Computed values

[HSE06-D3(BJ)//r2SCAN+rVV10] dried amorphous SiO₂ with 1.4 × 10¹⁴ free OH/cm² and strained, exposed surface Si, inhibitor layer of butanethiol (bound by BuSH → C4H9S* + H*, opening a bond of the surface), 1.45 nm² cell (remark: r2SCAN+rVV10 missed its lab check on layers' densities and losses; one more molecule would fit; one patch of a glass that a learned potential made; sensitive to the site; the slab has a lower form): saturation density of molecules, until sites are exhausted or further molecules bind over 1.3 eV more weakly than the first = 0.7 molecules per nm²